DFT results

r2SCAN+D4 gives a neutral H monovacancy (site 3 of 5) in C6NH6Br3 in P21/m, No. 11 (supercell of 32 atoms) a total magnetization of the cell of 1 μB and a highest spin magnetic moment among all atomic sites of 0.508 μB.

AM05 gives a neutral Ta monovacancy in δ-TaNO (supercell of 30 atoms) a total magnetization of the cell of 3 μB and a highest spin magnetic moment among all atomic sites of 1.439 μB.

optPBE-vdW gives Cs substituting for Sr (6-fold site) in Sr2RuAgO6 in R3 (1 in 8) a total magnetization of the cell of 2.999 μB and a highest spin magnetic moment among all atomic sites of 0.907 μB.

mTASK gives a Nb-on-Mg substitution in magnesium dicarbide in P42/mnm, No. 136 (substituted fraction x = 1/16) a total magnetization of the cell of 0.986 μB and a highest spin magnetic moment among all atomic sites of 0.712 μB.

DFT (PBEsol) gives the neutral H interstitial in La2WO6 in P21/c, No. 14 (supercell of 36 atoms) a total magnetization of the cell of 0.991 μB and a highest spin magnetic moment among all atomic sites of 0.274 μB.

DFT (PBEsol) predicts that a Sb-on-Te substitution in MgCd3Te4 in P-43m, No. 215 (substituted fraction x = 1/16) (remark: doubtful) has a total magnetization of the cell of 0.153 μB and a highest spin magnetic moment among all atomic sites of 0.026 μB.

r2SCAN+rVV10 predicts that a La-on-Zr substitution in scheelite zirconium orthogermanate (substituted fraction x = 1/4) has a total magnetization of the cell of 1 μB and a highest spin magnetic moment among all atomic sites of 0.225 μB.

HLE17 gives S substituting for O (site 4 of 4) in MgMn4O8 in C2 (1 in 16) a total magnetization of the cell of 0.004 μB and a highest spin magnetic moment among all atomic sites of 3.830 μB.

WC gives a F-on-Cl substitution (site 4 of 4) in KMo2O2Cl7 in C2/c, No. 15 (substituted fraction x = 1/14) a total magnetization of the cell of 4 μB and a highest spin magnetic moment among all atomic sites of 0.802 μB.

DFT (PBEsol) gives a neutral Tl monovacancy in Na2LiTlCl6 in R3, No. 146 (supercell of 40 atoms) a total magnetization of the cell of 3 μB and a highest spin magnetic moment among all atomic sites of 0.422 μB.

r2SCAN meta-GGA predicts that a Ru-on-Bi substitution in SrBi2O6 in P-31m, No. 162 (12.5% Ru doping) has a total magnetization of the cell of 3 μB and a highest spin magnetic moment among all atomic sites of 1.673 μB.

HISS gives a neutral Mo monovacancy (next to 3 S and 3 Se) in MoVS3Se in P3m1, No. 156 (supercell of 36 atoms) a total magnetization of the cell of 6 μB and a highest spin magnetic moment among all atomic sites of 1.211 μB.

r2SCAN+D3(BJ) predicts that a Te-on-P substitution in Cs2PSe5 in P-1, No. 2 (substituted fraction x = 1/4) has a total magnetization of the cell of 1 μB and a highest spin magnetic moment among all atomic sites of 0.237 μB.

DFT (PBEsol) predicts that a neutral Zn monovacancy (site 1 of 3) in CdZn3Se4 in R3m, No. 160 (supercell of 32 atoms) (remark: doubtful: the moment doesn't fit the electron count, so bands are partly filled on this k-mesh) has a total magnetization of the cell of 0.865 μB and a highest spin magnetic moment among all atomic sites of 0.102 μB.

optB86b-vdW predicts that a Re-on-Ta substitution (site 2 of 2) in tritantalum pentanitride in Cmcm, No. 63 (substituted fraction x = 1/18) (remark: doubtful: the moment doesn't fit the electron count, so bands are partly filled on this k-mesh) has a total magnetization of the cell of 1.871 μB and a highest spin magnetic moment among all atomic sites of 1.084 μB.

TASK gives an Au-on-Si substitution (site 2 of 4) in silicon dioxide in P1, No. 1 (substituted fraction x = 1/8) a total magnetization of the cell of 0.999 μB, a highest spin magnetic moment among all atomic sites of 0.559 μB and a median optical transition energy of 12.86 eV.

rMS-RPBEl predicts that Cr substituting for Si in MgSiO3 post-perovskite in Cmcm (1 in 12) has a total magnetization of the cell of 2 μB and a highest spin magnetic moment among all atomic sites of 2.003 μB.

DD-r2SCANH gives an In-on-Ge substitution in melilite-type Sr2MnGe2OS6 (substituted fraction x = 1/8) (remark: not the ground state) a total magnetization of the cell of 19 μB and a highest spin magnetic moment among all atomic sites of 4.422 μB.

DFT (PBEsol) gives a neutral Zn interstitial in ZnVF5 in C2/c, No. 15 (supercell of 28 atoms) a total magnetization of the cell of 10 μB and a highest spin magnetic moment among all atomic sites of 2.007 μB.

DFT-LDA gives a Bi-on-Se substitution (site 2 of 4) in silicon(IV) selenide in P21/c, No. 14 (substituted fraction x = 1/16) a total magnetization of the cell of 0.999 μB and a highest spin magnetic moment among all atomic sites of 0.772 μB.

r2SCAN+D3(BJ) gives Sr substituting for K in K2IrF6 in P-3m1 (1 in 6) a total magnetization of the cell of 2 μB and a highest spin magnetic moment among all atomic sites of 0.397 μB.

DFT (PBEsol) predicts that an Al-on-Fe substitution (next to 8 Fe) in Fe9PtNi2 in P4/mmm, No. 123 (substituted fraction x = 1/18) (remark: doubtful: the cells may differ in a second way, such as a distortion that only some of them made, so their differences needn't come from the stated change) has a total magnetization of the cell of 39.06 μB.

optB88-vdW gives a neutral Ir monovacancy in WMoIr3Co3 in P-6m2, No. 187 (supercell of 24 atoms) (remark: doubtful) a total magnetization of the cell of 3.068 μB.

DFT (PBEsol) predicts that a S-on-Br substitution in Pb2As3O6Br in P21/m, No. 11 (substituted fraction x = 1/4) has a total magnetization of the cell of 1 μB and a highest spin magnetic moment among all atomic sites of 0.448 μB.